We ran r²SCAN on Ti3Sc5Mg4S16 [R-3m, No. 166] and found that its volume per atom is 21 Å³/atom.